PbSnO2 (No. 99) by HSE06@PBE => theoretical band gap Eg 1.23 eV
CaZnC2O6 (R-3) by PBE => atomic volume 11.1 Å^3/atom
La3SiI5 (010) surface (No. 2), film 8.7 angstroms in thickness by HSE06 => theoretical direct gap Eg,dir 0.998 eV
TaNbC (No. 156) by PET-OMAD-S (machine-learned potential) => arithmetic mean of the Voigt and Reuss shear moduli 89.12 GPa, polycrystalline Young's modulus (Hill) 234.2 GPa, C11 384.7 GPa, C12 109.5 GPa, C13 132.0 GPa, C33 372.9 GPa
HfZr2TiO8 (No. 21) by PBE => ε∞ (isotropic average) 4.835
GeNiSi (F-43m), (110) surface, 4.0 Å film by PBE => WF 4.56 eV
diruthenium phosphide (Ru2P) (No. 225), (111) slab, film 12.7 angstroms in thickness by PBEsol => density of states N(E) averaged over approximately EF ± 0.2 eV 1.274 states/eV per atom
MgHgSe2 (No. 156), neutral Mg interstitial, 36 atoms/cell by LDA => theoretical largest Eg near the Fermi energy 0.390 eV, theoretical HOMO-LUMO gap 0.390 eV
VNbO4 (I41md), (110) surface, 9.4 Å film by r2SCAN => EA 5.23 eV
Ga3PAs2 (11-20) surface (No. 156), film 7.9 angstroms in thickness by PBE0@PBE => ionization energy 5.83 eV
YBa2Cu3O7 (Pmmm), N substituting for O (site 2 of 4), 7.14% N by r2SCAN => lattice constant a 3.776 Å, b-axis length 3.917 Å, c-axis lattice parameter 11.64 Å, average of the 2 shortest interatomic distances from the doping site 1.881 Å, change in average atomic volume 0.022 %
NbMnN (No. 109) by PET-OMat-S (machine-learned potential) (remark: doubtful: it relaxed to a cell whose proportions differ from the given one's by over 8%) => lowest Γ-point phonon frequency excluding acoustic modes (imaginary reported as negative) 115.3 1/cm